First-principles data

[HISS] an O vacancy in amorphous In-Zn oxide (In:Zn = 1:2), 156-atom sample no. 7 (remark: a learned potential made the glass; not checked against measurements; the highest saddle's energy is only estimated): percolation barrier for migration, referenced to the deepest site, charge +2 = 1.33 eV
[r²SCAN] In-Ga-Zn oxide (amorphous, 2:1:2 metal atomic ratio), O atom (bonded to 1 In and 3 Zn; 2.45 Å from the defect) at an O vacancy (charge +2; the missing O was bonded to 1 Ga and 3 Zn; nearest metals Ga at 2.1 Å, Zn at 2.2 Å, Zn at 2.3 Å, Zn at 2.7 Å and Zn at 3.2 Å) (remark: not checked against measurements; a learned potential made the glass; includes a lasting rearrangement of the glass; without the cell's charged background, about 0.2 eV higher per unit of positive charge; with the core hole its sign may differ): initial-state O 1s core-level shift (CLS) from the mean O binding energy in the defect-free film = 0.40 eV, defect-induced initial-state shift in the O 1s binding energy of the same atom = 0.65 eV